Computed values

DD-r2SCAN predicts that strontium at the hafnium position complexed with carbon at the oxygen position (Sr_Hf–C_O) in HfZrO4 (Pc) (an ordered alloy, in its lowest form at each charge) (remark: its two charges lie on unlike sites or axes; not checked against measurements) has a (-1/-2) double acceptor level above the valence band of 3.98 eV, a d(ET − EV)/dp, -1/-2 level of 9 meV/GPa and a shift per unit pressure of the (-1/-2) trap depth measured from the conduction band edge, EC − ET of 4 meV/GPa.
rev-vdW-DF2 gives C2H4(ads) on RuAl(110) with Al/Ru termination (remark: this method missed its lab check) an Ead (negative = bound) of -1.37 eV and a ΔE_form (ref. CH4(g) and H2(g)) of 0.98 eV.
r²SCAN gives an O atom (bonded to 4 In; 3.92 Å from the defect) at interstitial H (charge -1; as a hydroxyl; nearest metals In at 2.6 Å, In at 2.7 Å, In at 2.7 Å, In at 2.9 Å and In at 3.5 Å) in amorphous In2O3 (remark: not checked against measurements; a learned potential made the glass; it may ionize in a larger cell; metals trap two of the electrons, and in HSE06 such forms are almost never as stable as charge +1; includes a lasting rearrangement of the glass; without the cell's charged background, about 0.2 eV higher per unit of positive charge; with the core hole its sign may differ) an initial-state O 1s core-level binding energy shift relative to the O average in the defect-free film of 0.05 eV and a defect-induced initial-state shift in the O 1s binding energy of the same atom of -0.03 eV.
HSE predicts that an O vacancy with added NH near the interface of amorphous La2O3 on amorphous SiO2 (1.8 Å into the amorphous La2O3 from interface 1) (remark: one site in one model; the passivant doesn't stay bonded at the defect; this method missed its lab check) has a 14N isotropic hyperfine interaction at the main spin-bearing atom, charge state +4 of 18.8 MHz.
PBE0-D3(BJ) on r2SCAN+rVV10 geometries predicts that the reaction Si-O + NH3 → Si-NH2 + H-O of one molecule with one Si-O bond in amorphous phase of TiSi2O6 (at one 1.61 Å bond picked as typical, with the attacked Si bonded to 4 O, and the leaving O to 2 Si at an angle of 134° to the bond) (remark: barely checked against measurements; a learned potential made the glass; other bonds change too; probably about 0.2 eV too low, to judge by coupled cluster on molecules; the search is unsure in glasses with a metal; the attacked bond doesn't fully break; counted from a lower form of the glass) has an energy of the transition state with respect to the separated reactants (free molecule and glass) of 1.85 eV.
PBEsol ΔSCF on r2SCAN+rVV10 geometries predicts that a surface N atom (bonded to 2 Si, and to Si of the adsorbate; 0.2 Å below the adsorbate-free surface's top heavy atom; one of 2 alike) beside reacted trisilylamine (split into H6NSi3 (on N and Si) and 3 × H (on Si)) on pristine (0001) facet of β-phase Si3N4 (coverage 0.67 per nm²) (remark: its lab check passed, but had no case like this; the surface is metastable, as it has a lower form; other products may be lower) has a N 1s core-level binding energy (CLBE, from the surface's pre-adsorption vacuum level, aligned to one measured peak) of 404.00 eV and a nitrogen 1s core-electron binding energy shift (ΔCEBE) from the same level in the substrate of 1.18 eV.
PBEsol ΔSCF on r2SCAN+rVV10 geometries predicts that a Ge atom (bonded to 4 Cl, and to Ir of the surface) of intact adsorbed GeCl4 on clean Ir(111) (coverage 0.98 per nm²) (remark: not checked against measurements; partly dissociated, with a bond stretched by over 18%; a 3p hole stands in for the 3d one; at best metastable, as a reacted form is lower) has a XPS chemical shift of Ge 3d5/2 vs. Ge bonded to 4 Cl in GeCl4(g) (adsorbate-free surface work function added) of -3.45 eV.
r2SCAN+rVV10 gives the reaction O-H* + SiHMe3 → O-SiMe3* + H2 (first ligand exchange) on α-cristobalite SiO2(101) surface with 4.9 single silanol groups/nm² (1.63 nm² cell) an E_HOMO − E_vac of the slab after the reaction step with any gaseous product removed of -7.39 eV, a lowest unoccupied eigenvalue of the final-state slab (E_vac = 0, any gas-phase product removed) of -1.36 eV and a Δμz per cell (z outward, surface after the step minus surface before, any gaseous product removed) of 0.20 e Å.